First-principles data

## CaNi2Sb2 [I4/mmm]
hybrid DFT (HSE06) results
computed band gap: 0.00 eV

## Sn₂Pd₃La₂ [C2/m, No. 12]
DFT (r2SCAN) results
states at the Fermi level per eV per atom of its element (La 5d): 0.48
states at the Fermi level per eV per atom of its element (La 4f): 0.062
states at the Fermi level per eV per atom of its element (Pd 4d): 0.15
states at the Fermi level per eV per atom of its element (Sn 5s): 0.025
states at the Fermi level per eV per atom of its element (Sn 5p): 0.42

## Sn₃Au₄AgBa₂ [P4̄m2, No. 115]
DFT (r2SCAN) results
resistivity times mean free path along worst axis: 42.8 ×10⁻¹⁶ Ω m²

## LiHI [Immm, No. 71]
r2SCAN + SOC results
r2SCAN gap with the coupling: 5.03 eV